First-principles data

We ran GLLB-SC on GeSi2C3 (space group No. 186) and found that its harmonic mean of the directional hole effective masses is 0.545 m_0.

We ran DFT (PBE) on GeSi5C6 (space group No. 156) and found that its harmonic mean of the directional hole effective masses is 0.596 m_0.

We ran DFT (PBE) on rutile-type vanadium(II) fluoride (-1% biaxial strain parallel to (001)) and found that its harmonic mean of the directional hole effective masses is 3.374 m_0, its highest spin magnetic moment among all atomic sites is 2.697 Bohr magnetons, its strain energy is 1.462 meV atom⁻¹ and its direction-averaged in-plane stress σ_ip (positive for tension) is -1.417 GPa.

When ordered Sc0.6In0.2Al0.2N (space group No. 160) (+2% biaxial strain parallel to (0001)) is calculated with DFT (PBEsol), the harmonic mean of the directional hole effective masses is 0.596 m_0, the strain energy is 12.51 meV atom⁻¹ and the direction-averaged in-plane stress σ_ip (positive for tension) is 9.118 GPa.